Calculated properties

Task: estimate the r2SCAN+U result for Li10Fe6V(PO4)8 (space group P1, no. 1).
Answer: swelling with the Li, against the emptied crystal 4.0 %, mean voltage for removing all the Li 4.11 V, mean binding energy of the Li 4.11 eV and energy above rivals with all the Li removed 174 meV per atom